{"formula": "Mg3BN3", "sg": "#194", "case": "+3% [1-100] uniaxial strain", "xc": "DFT-PBEsol", "energy relative to the unstrained cell [meV/atom]": 3.702, "uniaxial stress, positive in tension [GPa]": 3.282}
{"formula": "Ta3W2Nb", "sg": "Cmm2", "xc": "DFT-HSE06", "formation energy [eV/atom]": -0.02}
{"formula": "La3LuS4TeSe", "sg": "#1", "xc": "DFT-PBEsol", "shear modulus (Hill average) [GPa]": 15.33, "Young's modulus (Hill average) [GPa]": 41.02, "highest zone-centre vibration of the computed cell [cm⁻¹]": 302.5, "energy of mixing from Lu4S4TeSe and La4S4TeSe in the C2/m structure [meV/atom]": 20.41, "Poisson's ratio (Hill average)": 0.338, "longitudinal speed of sound in a polycrystal [km/s]": 3.583}
{"formula": "ZrSn2C3", "sg": "#44", "xc": "DFT-PBEsol", "remark": "doubtful", "static dielectric constant": 16.9}
{"formula": "LaAgCdSb2", "sg": "#156", "case": "at a pressure of 1 GPa", "xc": "DFT-PBEsol", "volume [Å³/atom]": 27.0}
{"formula": "DyIrSi3", "sg": "#107", "case": "+1% [100] uniaxial strain", "xc": "PBEsol+SOC", "density of states within about 0.2 eV of the Fermi level [states/eV per atom]": 1.550, "largest spin moment on one atom [μB]": 4.500, "largest orbital moment on one atom, in size [μB]": 2.865, "experiment": "unstrained DyIrSi3 (I4mm): ordered moment = 8.7 μB (for Dy, average moment, incommensurate modulated structure, 161Dy Mossbauer)"}
{"formula": "ReMoB2", "sg": "#38", "xc": "DFT-r2SCAN", "remark": "without LO-TO splitting", "highest zone-center phonon [cm-1]": 716}
{"formula": "InAsS", "sg": "#11", "case": "+0.8% [100] uniaxial strain", "xc": "DFT-r2SCAN", "remark": "without LO-TO splitting", "highest zone-center phonon [cm-1]": 295}